Al substituting for Sn in La3Ag4Sn2Ge2 [C2/m] (1 in 6) was studied in SOGGA, where its density of states within about 0.4 eV of the Fermi level equals 0.348 states/eV per atom.